Si(100)-(2×1) with coadsorbed OH and H (one pair per dimer, all OH along one edge of the dimer row), band of the O-H stretch of OH bonded to Si (one mode per cell) at the reacting site before the step O-H* + O-MoO2Cl* → (O)2MoO2* + HCl (earlier: MoO2Cl2 binds at O-H and loses Cl as HCl), supercell cross-section 1.2 nm² / PBEsol (remark: not checked against measurements; another conformer than in r2SCAN+rVV10) / infrared intensity per cell for polarization perpendicular to the surface 16 km/mol
h-BN [P6_3/mmc, #194], Al-N pair (Al_B–N_B), at the measured lattice, charge +2, atom: Al with 4 N at 1.74 to 1.99 Å, part of the defect / r2SCAN / ground-state Bader charge of Al 2.41 e
magnesium impurity at the CSL Σ9 (221)[1-10] symmetric tilt boundary in fcc rhodium, solute swapped for a Rh atom 3.6 Å from the plane of the boundary, one per 0.87 nm² of boundary area / r2SCAN (remark: this method missed its lab check) / segregation energy from substitutional solution in bulk rhodium (negative when the solute is bound) -0.18 eV
amorphous oxide with a metal composition of In:Ga:Zn = 3:2:1, O atom (bonded to 1 In and 2 Ga; 2.62 Å from the defect) at an O vacancy with one H 2.9 Å away (charge -1; as H on metal; the missing O was bonded to 1 In, 1 Ga and 2 Zn; the metals nearest to the vacant site are Ga at 1.7 Å, In at 1.9 Å, Zn at 2.2 Å, Zn at 2.3 Å and In at 3.6 Å) / r2SCAN (remark: not checked against measurements; a learned potential made the glass; it may ionize in a larger cell; metals trap two of the electrons, and in HSE06 such forms are almost never as stable as charge +1; without the cell's charged background, about 0.2 eV higher per unit of positive charge; with the core hole its sign may differ) / initial-state O 1s core-level binding energy shift relative to the O average in the defect-free film 0.23 eV / O 1s BE shift (initial state only, same atom, defective minus pristine) 0.17 eV
AlN(10-10), with one F on each top Al and one H on each top N, surface Al atom (bonded to F and 3 N, and to N of the adsorbate; 1.2 Å below the adsorbate-free surface's top heavy atom) beside intact adsorbed Hf(NMe2)4, coverage 1.08 per nm² / r2SCAN ΔSCF on r2SCAN+rVV10 geometries (remark: its lab check passed, but had no case like this; its calibration, in a metal, may not carry over) / Al 2p3/2 core-level binding energy (CLBE, from the surface's pre-adsorption vacuum level, aligned to one measured peak) 80.81 eV
single Ti-for-Nb substitution 0.7 Å under the terminating Si plane of NbSi2(10-12) / rev-vdW-DF2 / Ti–Nb NN distance 3.23 angstrom
amorphous oxide with a metal composition of In:Ga:Zn = 3:1:2, In atom (bonded to 5 O and 1 H; to 6 O without the defect; 2.14 Å from the defect) at an O vacancy holding two H (charge 0; as two H on metals; the missing O was bonded to 4 In; nearest metals In at 2.1 Å, In at 2.2 Å, In at 2.5 Å, In at 2.5 Å and Ga at 3.6 Å) / HSE06 on r2SCAN geometries (remark: such values missed their lab check, which had only other elements; a learned potential made the glass) / ¹¹⁵In quadrupole coupling C_Q (eQV_zz/h) 182 MHz
amorphous InGaZnO4 with 6.9 OH groups/nm², C atom (in C6H16N2Zr; bonded to 3 H and C; one of 2 alike) of the adsorbed product of the step O-H* + O-Zr(NEtMe)3* → (O)2Zr(NEtMe)2* + HNEtMe (earlier: Zr(NEtMe)4 binds at O-H and loses NEtMe as HNEtMe), θ = 0.86 nm⁻² / HSE06 ΔSCF on r2SCAN+rVV10 geometries (remark: not checked against measurements; one small patch, and a learned potential made the glass; the surface is metastable, as it has a lower form; the product may have lower forms) / C 1s core-level shift (CLS) relative to C bonded to 3 H and C in gas-phase Zr(NEtMe)4 -0.88 eV
α-cristobalite SiO2(101) with a single-silanol density of 4.9 nm⁻², band of the La-O stretch of O bonded to Hf and La (mixed with the skeletal bend at Hf bonded to three N and O; 2 modes per cell) at the reacting site after the step La-O-H* + Hf(NMe2)4 → La-O-Hf(NMe2)3* + HNMe2 (earlier: LaCp3 binds at O-H and loses Cp as CpH, then H2O replaces the grafted group's Cp with OH, releasing CpH (twice)), supercell cross-section 1.6 nm² / PBEsol (remark: not checked against measurements; another conformer than in r2SCAN+rVV10; other bonds also changed, which the equation doesn't show; the product may have lower forms; less sure, as it couples to atoms that were held) / infrared intensity per cell for polarization perpendicular to the surface 2.2 km/mol
Ru [P6_3/mmc, #194], cleavage fracture on a (0001) plane decorated with Y_Ru substitutional defects, Γ_Y = 3.95 nm⁻² (1 per 4 primitive 2D cells), cell charge q = 0, cut between atomic planes spaced by 2.13 Å, post-cleavage state with Y on the geometry-optimized surface / r2SCAN / workfunction (of the face with Y) 3.11 eV
AlCl3F(ads) → AlCl3(ads) + F(ads) on RuAl(110) with mixed Al/Ru termination / RPBE//rev-vdW-DF2 (remark: DFT didn't follow the whole path) / reaction barrier measured from the adsorbed reactant 0.88 eV
GaSb [F-43m, #216], Ge substituting for Sb at the Sb core of a 30° Shockley partial, Burgers vector 1/6⟨112⟩, line along ⟨110⟩, glide plane (111), core structure: glide set, with its core atoms paired along the line, one defect per 17.3 Å of line / r2SCAN / d_NN(Ge) at the dislocation core, q = -1 2.43 angstrom / Löwdin charge on Ge at the dislocation core in charge state -1 -0.07 e / distance of the lowest-energy site from the dislocation core centre, charge state -1 1.2 angstrom / percentage excess in Voronoi volume, in the pristine core, at its preferred site in charge state -1 8.7 %
hydroxylated anatase TiO2(001) slab with 4.7 terminally bound OH per nm² of surface, surface O atom (bonded to H and 2 Ti; 1.2 Å below the adsorbate-free surface's top heavy atom) beside intact adsorbed Hf(OMe)4, θ = 0.78 nm⁻² / r2SCAN+rVV10 (remark: the real surface's full reconstruction is left out) / O–H bond length 0.97 angstrom / O-Ti bond length (min) 2.03 angstrom / maximum O–Ti bond length 2.10 angstrom
4H-SiC, Rh substituting for Si (Rh_Si), 4H polytype, charge -2, spin 3/2, on the hexagonal site of Si, about C3v symmetry, nucleus: Si with 4 C at 1.82 to 1.91 Å, 3.09 Å from the atom with the most spin, mean of 3 alike / HSE06 (remark: the isotropic part lacks core polarization) / eigenvalue of A(²⁹Si) closest to zero -5.38 MHz / ²⁹Si hyperfine parameter A_2 (principal values ordered by magnitude) -6.12 MHz / largest-magnitude principal value of the ²⁹Si hyperfine tensor -6.79 MHz
hydroxylated α-Al2O3(0001) surface with 15.3 bridging OH groups per nm², band of the symmetric Hf-O stretch of O bonded to two Al and Hf (mixed with the skeletal bend at Al bonded to six O; bend of OH bonded to two Al and Hf; one mode per cell) at the reacting site before the step O-H* + (O)2HfCl2* → (O)3HfCl* + HCl (earlier: HfCl4 binds at O-H and loses Cl as HCl, then the grafted group loses Cl as HCl to another O-H), supercell cross-section 1.4 nm² / r2SCAN+rVV10 (remark: not checked against measurements) / infrared intensity per cell for polarization perpendicular to the surface 43 km/mol
monoclinic HfO2, Os substituting for Hf (Os_Hf), charge -2, atom: O with 3 Hf at 2.06 to 2.11 Å, 2.9 Å from the defect / r2SCAN ΔSCF (remark: such values missed their lab check) / O 1s core-level shift relative to the same site in the perfect crystal -1.12 eV / O 1s core-level shift with respect to the site-averaged pristine bulk value -0.88 eV / initial-state term of ΔE_B(O 1s) (defective minus perfect crystal, same site) -1.05 eV / final-state contribution to the O 1s core-level shift relative to the same site in the perfect crystal -0.07 eV